DFT results

PbSb2O6-type CaSb2O6, temperature: 300, carriers: electrons, doping: 19 by r²SCAN -> AMSET-calculated n-type mobility at 300 K along the axis with the second-highest mobility 76 cm²/(V s), POP share of the total electron scattering rate at 300 K (pure crystal) 96 %, intrinsic electron–polar-phonon scattering rate at 300 K 58.2 per ps, μe (n = 10¹⁹ cm⁻³, 300 K, AMSET) 64 cm²/(V s), AMSET n-type conductivity at 300 K for n = 10¹⁹ cm⁻³ 102 S/cm, maximum figure of merit zT under electron doping at 300 K using an assumed lattice thermal conductivity 0.09
Na3YIn2O6 [C2/m, No. 12], temperature: 300, carriers: electrons, doping: 19 by r²SCAN -> AMSET-calculated n-type mobility at 300 K along the axis with the second-highest mobility 118 cm²/(V s), POP share of the total electron scattering rate at 300 K (pure crystal) 99 %, μe (n = 10¹⁹ cm⁻³, 300 K, AMSET) 96 cm²/(V s), AMSET n-type conductivity at 300 K for n = 10¹⁹ cm⁻³ 154 S/cm, maximum figure of merit zT under electron doping at 300 K using an assumed lattice thermal conductivity 0.09, deformation potential constant E1 for electrons 3.6 eV